Task: estimate the PBEsol + Landauer transport result for Al at the Σ7 (321)[-111] symmetric tilt grain boundary in bcc Mo (substituting for Mo, 5.38 solute atoms per nm²) (remark: the same calculation in r2SCAN missed its lab check on pure metals' clean boundaries; the solute changed the boundary's structure; may not be converged).
Answer: specific resistance added to the clean boundary's 0.487 fΩ m², specific resistance 1.23 fΩ m², mean electron reflection probability 60.2 % and Landauer conductance per area 0.4908 ×10¹⁵ S/m²